Simulation summary

When an added Ga atom in a-TaB2 (relaxed from the largest voids, site-averaged) is calculated with r2SCAN meta-GGA (remark: this method missed its lab check; a learned potential made the glass; an estimate, as the glass settled further at some sites; other atoms move most in some hops; single hops understate the barrier to diffusion), the solution energy at the easiest hop's saddle (against bulk Ga) is 3.85 eV.